First-principles data

We ran DFT (PBE) on a neutral Nb vacancy in B-Nb2O5 [C2/c] (28-atom cell) and found that its net magnetic moment of the simulation cell (spin only) is 5 Bohr magnetons.

We ran RPBE on a neutral Br vacancy in K2ClBr [R-3m] (28-atom cell) and found that its net magnetic moment of the simulation cell (spin only) is 0.962 Bohr magnetons and its maximum atom-resolved spin moment is 0.129 Bohr magnetons.

When a neutral Ge vacancy in phenacite-type Ge3N4 (28-atom supercell) is calculated with DFT (LDA), the net magnetic moment of the simulation cell (spin only) is 4 Bohr magnetons and the maximum atom-resolved spin moment is 0.344 Bohr magnetons.

When a neutral P interstitial in GaAlP2 [P-4m2] (32-atom cell) is calculated with DFT (PBEsol) (remark: doubtful), the net magnetic moment of the simulation cell (spin only) is 0.926 Bohr magnetons.

When a neutral Al-on-P antisite in Al4As3P [P-43m] (64-atom cell) is calculated with WC, the net magnetic moment of the simulation cell (spin only) is 2 Bohr magnetons and the maximum atom-resolved spin moment is 0.566 Bohr magnetons.

We ran optB86b-vdW on a neutral Ge vacancy (site 1 of 2) in GeSiO4 [Cc] (24-atom cell) and found that its net magnetic moment of the simulation cell (spin only) is 4 Bohr magnetons and its maximum atom-resolved spin moment is 0.778 Bohr magnetons.

When a neutral K vacancy in CsKPdBr4 [Pmmm] (28-atom cell) is calculated with DFT (PBE), the net magnetic moment of the simulation cell (spin only) is 0.989 Bohr magnetons and the maximum atom-resolved spin moment is 0.116 Bohr magnetons.

When Hg substituting for Al (site 2 of 2) in ScInAl2S6 [R3] (12.5% Hg) is calculated with DFT (r2SCAN), the net magnetic moment of the simulation cell (spin only) is 0.996 Bohr magnetons and the maximum atom-resolved spin moment is 0.095 Bohr magnetons.